Simulation summary

- amorphous SiO2 with 4.1 Si-CH3 per nm², surface Si atom (bonded to 3 O, and to O of the adsorbate; 1.5 Å below the adsorbate-free surface's top heavy atom) beside reacted EtCOOH (turned into C4H9O2 (with CH3 from the slab, on Si)), coverage 0.69 per nm²: PBEsol ΔSCF on r2SCAN+rVV10 geometries (remark: its lab check passed, but had no case like this; one small patch, and a learned potential made the glass; other products may be lower) Si 2p3/2 XPS binding energy referred to the vacuum level of the surface before adsorption and calibrated to a single measured peak 107.64 eV, silicon 2p3/2 core-electron binding energy shift (ΔCEBE) from the same level in the substrate -0.19 eV
- Ru(0001) (clean surface), Si atom (bonded to H and 3 Cl) of intact adsorbed SiHCl3, adsorbed at an areal density of 0.99/nm²: PBEsol ΔSCF on r2SCAN+rVV10 geometries (remark: its lab check passed, but had no case like this; at best metastable, as a reacted form is lower) silicon 2p3/2 electron binding energy below the Fermi level after calibration against a single experimental peak 102.74 eV
- clean C54-TiSi2(001) slab, surface Si atom (bonded to 2 Si and 4 Ti, and to Si of the adsorbate; level with the adsorbate-free surface's top heavy atom) beside intact adsorbed Si2H6, adsorbed at an areal density of 0.64/nm²: RPBE ΔSCF on r2SCAN+rVV10 geometries (remark: its lab check passed, but had no case like this; the thin slab distorts; the surface is metastable, as it has a lower form; partly dissociated, with a bond stretched by over 18%; at best metastable, as a reacted form is lower) silicon 2p3/2 electron binding energy below the Fermi level after calibration against a single experimental peak 99.14 eV, silicon 2p3/2 core-electron binding energy shift (ΔCEBE) from the same level in the substrate 0.06 eV
- clean RuAl(110), Si atom (in ClSi; bonded to Cl, and to 2 Ru of the surface) of reacted SiH2Cl2 (split into ClSi (on Ru), 2 × H (on Ru) and Cl (on Al and Ru)), adsorbed at an areal density of 1.00/nm²: PBEsol ΔSCF on r2SCAN+rVV10 geometries (remark: its lab check passed, but had no case like this; other products may be lower) silicon 2p3/2 electron binding energy below the Fermi level after calibration against a single experimental peak 99.90 eV
- non-crystalline Si3N4 functionalized with NH2 at 4.3 groups/nm² and NH at 4.3 groups/nm², surface Si atom (bonded to 4 N; 3.6 Å below the adsorbate-free surface's top heavy atom) beside intact adsorbed Ti(NMe2)4, adsorbed at an areal density of 0.86/nm²: r2SCAN ΔSCF on r2SCAN+rVV10 geometries (remark: its lab check passed, but had no case like this; one small patch, and a learned potential made the glass; the surface is metastable, as it has a lower form; partly dissociated, with a bond stretched by over 18%; a bond of the surface opens) Si 2p3/2 XPS binding energy referred to the vacuum level of the surface before adsorption and calibrated to a single measured peak 105.33 eV, silicon 2p3/2 core-electron binding energy shift (ΔCEBE) from the same level in the substrate 0.09 eV, initial-state component of the Si 2p3/2 binding energy shift with respect to the substrate line 0.16 eV, Si 2p3/2 core-level shift from the substrate line (final-state part only) -0.07 eV
- Si(100)-p(2×2) (clean, buckled dimers), surface Si atom (bonded to 3 Si, and to F of the adsorbate; 0.3 Å below the adsorbate-free surface's top heavy atom) beside reacted SiF4 (split into F3Si (on Si) and F (on Si)), adsorbed at an areal density of 0.85/nm²: r2SCAN ΔSCF on r2SCAN+rVV10 geometries (remark: its lab check passed, but had no case like this; other products may be lower) Si 2p3/2 XPS binding energy referred to the vacuum level of the surface before adsorption and calibrated to a single measured peak 105.41 eV, silicon 2p3/2 core-electron binding energy shift (ΔCEBE) from the same level in the substrate 1.17 eV, initial-state component of the Si 2p3/2 binding energy shift with respect to the substrate line 0.75 eV, Si 2p3/2 core-level shift from the substrate line (final-state part only) 0.42 eV
- bare NiSi(010), in the setting Pnma, whose b is the shortest axis, surface Si atom (bonded to 4 Ni and Si, and to Si of the adsorbate; 0.1 Å above the adsorbate-free surface's top heavy atom) beside intact adsorbed SiH3, coverage 0.89 per nm²: RPBE ΔSCF on r2SCAN+rVV10 geometries (remark: its lab check passed, but had no case like this; the thin slab distorts; the surface is metastable, as it has a lower form; at best metastable, as a reacted form is lower) silicon 2p3/2 electron binding energy below the Fermi level after calibration against a single experimental peak 99.33 eV, silicon 2p3/2 core-electron binding energy shift (ΔCEBE) from the same level in the substrate -0.34 eV
- bare CoSi2(111), ending in a Si-Co-Si trilayer, surface Si atom (bonded to 3 Co and 3 Si, and to O of the adsorbate; level with the adsorbate-free surface's top heavy atom) beside intact adsorbed AlMe2(OiPr), coverage 0.91 per nm²: RPBE ΔSCF on r2SCAN+rVV10 geometries (remark: its lab check passed, but had no case like this; at best metastable, as a reacted form is lower) silicon 2p3/2 electron binding energy below the Fermi level after calibration against a single experimental peak 99.75 eV, silicon 2p3/2 core-electron binding energy shift (ΔCEBE) from the same level in the substrate 0.25 eV
- Mo(110) (clean surface), Si atom (bonded to 4 O, and to Mo of the surface) of intact adsorbed Si(OEt)4, adsorbed at an areal density of 0.89/nm²: RPBE ΔSCF on r2SCAN+rVV10 geometries (remark: its lab check passed, but had no case like this; partly dissociated, with a bond stretched by over 18%) silicon 2p3/2 electron binding energy below the Fermi level after calibration against a single experimental peak 101.51 eV
- Al2O3 (amorphous, 7.2 surface OH per nm²), Si atom (in I3Si; bonded to 3 I, and to O of the surface) of reacted SiI4 (split into I3Si (on O) and I (with no bond to the surface)), adsorbed at an areal density of 0.90/nm²: PBEsol ΔSCF on r2SCAN+rVV10 geometries (remark: its lab check passed, but had no case like this; one small patch, and a learned potential made the glass; the surface is metastable, as it has a lower form; other products may be lower) Si 2p3/2 XPS binding energy referred to the vacuum level of the surface before adsorption and calibrated to a single measured peak 107.65 eV